Simulation summary

According to r2SCAN meta-GGA, B-type Pm$_2$O$_3$ has an elastic constant (C11) of 168 GPa, an elastic constant (C12) of 127 GPa, an elastic constant (C13) of 75.7 GPa, an elastic constant (C22) of 248 GPa, an elastic constant (C23) of 98.8 GPa and an elastic constant (C33) of 271 GPa.
At the r2SCAN meta-GGA level, Ru$_5$Rh in Cm shows an elastic constant (C11) of 612 GPa, an elastic constant (C12) of 188 GPa, an elastic constant (C13) of 219 GPa, an elastic constant (C22) of 590 GPa, an elastic constant (C23) of 196 GPa and an elastic constant (C33) of 566 GPa.
At the r2SCAN meta-GGA level, Y6ZnSe5 in C2/m shows an elastic constant (C44) of 61.6 GPa, an elastic constant (C55) of 61.3 GPa, an elastic constant (C66) of 46.4 GPa, an elastic constant (C15) of -20.0 GPa, an elastic constant (C25) of 20.2 GPa and an elastic constant (C35) of 0.1 GPa.
According to r2SCAN+U, ZnCrSiO$_5$ in P$\bar{1}$ has an elastic constant (C44) of 101 GPa, an elastic constant (C55) of 82.2 GPa, an elastic constant (C66) of 60.8 GPa, an elastic constant (C14) of 7.0 GPa, an elastic constant (C15) of -19.7 GPa and an elastic constant (C16) of -59.1 GPa.
At the r2SCAN meta-GGA level, Mg$_4$In$_3$Ga$_2$ in C2/m shows an elastic constant (C44) of 12.1 GPa, an elastic constant (C55) of 28.6 GPa, an elastic constant (C66) of 14.0 GPa, an elastic constant (C15) of -4.6 GPa, an elastic constant (C25) of 4.3 GPa and an elastic constant (C35) of 10.6 GPa.
At the r2SCAN meta-GGA level, YMg3In2 in C2/m shows an elastic constant (C11) of 97.1 GPa, an elastic constant (C12) of 35.4 GPa, an elastic constant (C13) of 21.1 GPa, an elastic constant (C22) of 93.9 GPa, an elastic constant (C23) of 32.9 GPa and an elastic constant (C33) of 83.7 GPa.
At the r2SCAN meta-GGA level, YHSe in P$\bar{6}$m2 shows an elastic constant (C11) of 179 GPa, an elastic constant (C12) of 50.3 GPa, an elastic constant (C13) of 34.4 GPa, an elastic constant (C33) of 190 GPa and an elastic constant (C44) of 64.6 GPa.
According to r2SCAN+rVV10, Ni$_2$MnS$_6$ in C2/m has an elastic constant (C11) of 31.4 GPa, an elastic constant (C12) of 15.4 GPa, an elastic constant (C13) of 19.0 GPa, an elastic constant (C22) of 166 GPa, an elastic constant (C23) of 41.6 GPa and an elastic constant (C33) of 150 GPa.
At the r2SCAN+rVV10 level, La$_6$P$_5$Te in C2/m shows an elastic constant (C44) of 60.0 GPa, an elastic constant (C55) of 60.3 GPa, an elastic constant (C66) of 46.1 GPa, an elastic constant (C15) of -19.7 GPa, an elastic constant (C25) of 20.3 GPa and an elastic constant (C35) of 0.0 GPa.
According to r2SCAN meta-GGA, HfTi$_2$Ni$_3$PdAs$_4$ in Pm has an elastic constant (C46) of 1.5 GPa.
According to r2SCAN+rVV10, Ba$_3$Pd$_4$Bi$_2$ in C2/m has an elastic constant (C46) of 1.7 GPa.
According to r2SCAN+U, CaFe$_2$(P$_2$O$_7$)$_2$ in P$\bar{1}$ has an elastic constant (C45) of 14.8 GPa, an elastic constant (C46) of 1.7 GPa and an elastic constant (C56) of 9.9 GPa.
According to r2SCAN meta-GGA, CoAuS2 in R-3m has an elastic constant (C11) of 173 GPa, an elastic constant (C12) of 56.4 GPa, an elastic constant (C13) of 72.3 GPa, an elastic constant (C33) of 366 GPa, an elastic constant (C44) of 25.8 GPa and an elastic constant (C14) of -0.9 GPa.
At the r2SCAN meta-GGA level, Sr$_2$Ag(BO$_3$)$_2$ in C2/m shows an elastic constant (C44) of 34.6 GPa, an elastic constant (C55) of 32.3 GPa, an elastic constant (C66) of 9.3 GPa, an elastic constant (C15) of -1.4 GPa, an elastic constant (C25) of 1.2 GPa and an elastic constant (C35) of 3.1 GPa.
At the r2SCAN+U level, SrMnF$_6$ in P$\bar{3}$1c shows an elastic constant (C11) of 29.2 GPa, an elastic constant (C12) of 8.6 GPa, an elastic constant (C13) of 11.3 GPa, an elastic constant (C33) of 44.3 GPa, an elastic constant (C44) of 13.3 GPa and an elastic constant (C15) of -11.7 GPa.
At the r2SCAN meta-GGA level, Y$_2$PdPt$_3$Ga$_4$ in P$\bar{4}$m2 shows an elastic constant (C11) of 142 GPa, an elastic constant (C12) of 130 GPa, an elastic constant (C13) of 126 GPa, an elastic constant (C33) of 179 GPa, an elastic constant (C44) of 45.4 GPa and an elastic constant (C66) of 35.2 GPa.
At the r2SCAN meta-GGA level, Ba$_8$MgAu$_4$ in C2/m shows an elastic constant (C44) of 10.5 GPa, an elastic constant (C55) of 9.0 GPa, an elastic constant (C66) of 10.1 GPa, an elastic constant (C15) of -1.6 GPa, an elastic constant (C25) of 0.0 GPa and an elastic constant (C35) of -2.3 GPa.
At the r2SCAN meta-GGA level, Mo3NiB3 in Cmcm shows an elastic constant (C44) of 199 GPa, an elastic constant (C55) of 226 GPa and an elastic constant (C66) of 232 GPa.
At the r2SCAN+rVV10 level, Cu2C4N2H3SCl in P-1 shows an elastic constant (C11) of 40.2 GPa, an elastic constant (C12) of 25.2 GPa, an elastic constant (C13) of 14.4 GPa, an elastic constant (C22) of 57.8 GPa, an elastic constant (C23) of 11.8 GPa and an elastic constant (C33) of 48.2 GPa.
At the r2SCAN meta-GGA level, Ca$_2$Ga$_2$Sn in Cmmm shows an elastic constant (C44) of 35.0 GPa, an elastic constant (C55) of 41.1 GPa and an elastic constant (C66) of 35.3 GPa.
At the r2SCAN meta-GGA level, Cs$_2$PtH$_6$ in Fm$\bar{3}$m shows an elastic constant (C11) of 21.0 GPa, an elastic constant (C12) of 10.5 GPa and an elastic constant (C44) of 5.6 GPa.
According to r2SCAN meta-GGA, La$_2$Pd$_4$CuSi$_3$ in P$\bar{4}$m2 has an elastic constant (C11) of 190 GPa, an elastic constant (C12) of 71.2 GPa, an elastic constant (C13) of 111 GPa, an elastic constant (C33) of 174 GPa, an elastic constant (C44) of 43.2 GPa and an elastic constant (C66) of 16.3 GPa.
According to r2SCAN+rVV10, Sr$_6$IrCu in C2/m has an elastic constant (C11) of 37.2 GPa, an elastic constant (C12) of 8.1 GPa, an elastic constant (C13) of 12.1 GPa, an elastic constant (C22) of 24.9 GPa, an elastic constant (C23) of 8.8 GPa and an elastic constant (C33) of 33.9 GPa.
According to r2SCAN meta-GGA, GdTa3O9 in C2/m has an elastic constant (C11) of 380 GPa, an elastic constant (C12) of 52.5 GPa, an elastic constant (C13) of 162 GPa, an elastic constant (C22) of 427 GPa, an elastic constant (C23) of 95.2 GPa and an elastic constant (C33) of 366 GPa.
According to r2SCAN+rVV10, K(NH3)2NH2 in C2221 has an elastic constant (C44) of 9.7 GPa, an elastic constant (C55) of 12.4 GPa and an elastic constant (C66) of 9.6 GPa.
At the r2SCAN meta-GGA level, Pb$_3$P$_4$O$_{13}$ in P$\bar{1}$ shows an elastic constant (C11) of 101 GPa, an elastic constant (C12) of 37.8 GPa, an elastic constant (C13) of 41.9 GPa, an elastic constant (C22) of 87.3 GPa, an elastic constant (C23) of 43.1 GPa and an elastic constant (C33) of 103 GPa.
At the r2SCAN+rVV10 level, SnVS$_3$ in Pnma shows an elastic constant (C44) of 17.7 GPa, an elastic constant (C55) of 16.5 GPa and an elastic constant (C66) of 39.0 GPa.
At the r2SCAN+rVV10 level, Cs2Hg3I8·H2O in Cm shows an elastic constant (C11) of 23.0 GPa, an elastic constant (C12) of 9.1 GPa, an elastic constant (C13) of 6.6 GPa, an elastic constant (C22) of 21.5 GPa, an elastic constant (C23) of 7.9 GPa and an elastic constant (C33) of 20.5 GPa.
According to r2SCAN meta-GGA, La$_3$CoCu in P$\bar{1}$ has an elastic constant (C24) of -0.3 GPa, an elastic constant (C25) of 7.1 GPa, an elastic constant (C26) of -4.0 GPa, an elastic constant (C34) of 2.1 GPa, an elastic constant (C35) of -5.1 GPa and an elastic constant (C36) of 0.3 GPa.
At the r2SCAN meta-GGA level, Sc$_3$Pd$_2$Ag in P4/mmm shows an elastic constant (C11) of 151 GPa, an elastic constant (C12) of 90.4 GPa, an elastic constant (C13) of 86.0 GPa, an elastic constant (C33) of 149 GPa, an elastic constant (C44) of 40.8 GPa and an elastic constant (C66) of 41.6 GPa.
According to r2SCAN+rVV10, C$_6$H$_{16}$I$_4$N$_2$Pb in P2$_1$/c has an elastic constant (C46) of -3.2 GPa.
According to r2SCAN+rVV10, SnTe$_5$ in C2/m has an elastic constant (C46) of 3.4 GPa.